First-principles data

Formula  Symmetry  System  Functional  Remark  Result
Heusler-type Mn<sub>3</sub>Si  -  Si-site Rh, 6.25% Rh doping  r²SCAN  doubtful: the cells may be in different spin or electronic states, so their differences needn't come from the stated change  density of states within about 0.4 eV of the Fermi energy 0.591 states/eV per atom; electron spin polarization in an energy window around E<sub>F</sub> 72.72 %; total spin moment m<sub>s</sub> of the cell 10.98 Bohr magnetons; largest single-site spin moment (m<sub>max</sub>) 3.360 Bohr magnetons
Ta2AlC MAX phase  P63/mmc  Mn substituting for Al, 25% Mn  LDA  -  density of states within about 0.4 eV of the Fermi energy 0.384 states/eV per atom
AlRuZr  P31m  Al-site Sn, substituted fraction x = 1/9  r2SCAN+SOC  -  density of states within about 0.4 eV of the Fermi energy 0.629 states/eV per atom
CuPt<sub>7</sub>  Fm-3m  Cu-site Al, substituted fraction x = 1/4  OFR2  -  density of states within about 0.4 eV of the Fermi energy 1.092 states/eV per atom
LaAuBi2  P4/nmm  Y substituting for La, 1 in 8  PBEsol  -  density of states within about 0.4 eV of the Fermi energy 0.432 states/eV per atom
V6GeSb  Pm-3  -  LDA  -  density of states within about 0.4 eV of the Fermi energy 1.203 states/eV per atom
Ni<sub>4</sub>Pd<sub>5</sub>Co<sub>4</sub>  I4/m  -  PBEsol  -  density of states within about 0.4 eV of the Fermi energy 1.198 states/eV per atom; electron spin polarization in an energy window around E<sub>F</sub> -66.47 %; largest single-site spin moment (m<sub>max</sub>) 1.872 Bohr magnetons
SnIn<sub>9</sub>Au<sub>5</sub>  Cm  -  OFR2  -  density of states within about 0.4 eV of the Fermi energy 0.335 states/eV per atom
Ni<sub>4</sub>PdPt<sub>4</sub>Fe<sub>3</sub>  Pm  neutral Ni vacancy (next to 4 Fe, 4 Ni, 2 Pd and 2 Pt), 24-site supercell  WC  -  density of states within about 0.4 eV of the Fermi energy 0.903 states/eV per atom; electron spin polarization in an energy window around E<sub>F</sub> -49.74 %; total spin moment m<sub>s</sub> of the cell 27.23 Bohr magnetons; largest single-site spin moment (m<sub>max</sub>) 3.216 Bohr magnetons
Hf3ZrSe4Te4  P3m1  -  optB88-vdW  -  density of states within about 0.4 eV of the Fermi energy 0.236 states/eV per atom
ordered TaWS<sub>3.5</sub>Se<sub>0.5</sub>  Cm  -  HSE06+D3(BJ)  -  density of states within about 0.4 eV of the Fermi energy 0.155 states/eV per atom
CuRhV<sub>6</sub>  Pm-3  -  TM  -  density of states within about 0.4 eV of the Fermi energy 1.055 states/eV per atom
H<sub>4</sub>FeNBr<sub>3</sub>  P6<sub>3</sub>  -  PBEsol  -  density of states within about 0.4 eV of the Fermi energy 0.363 states/eV per atom; electron spin polarization in an energy window around E<sub>F</sub> -99.95 %; largest single-site spin moment (m<sub>max</sub>) 3.475 Bohr magnetons
Nb<sub>3</sub>Ta<sub>2</sub>TiC<sub>3</sub>  R3  Ti-site Hf, substituted fraction x = 1/4  PBEsol  -  density of states within about 0.4 eV of the Fermi energy 0.563 states/eV per atom
Pt<sub>7</sub>CaSr<sub>2</sub>Si<sub>2</sub>  C2/m  -  r2SCAN+SOC  -  density of states within about 0.4 eV of the Fermi energy 0.345 states/eV per atom
Al<sub>4</sub>Ag<sub>2</sub>Ni  I4mm  neutral Ni antisite on the Ag site (site 2 of 2), 35-site supercell  MGGAC  -  density of states within about 0.4 eV of the Fermi energy 0.364 states/eV per atom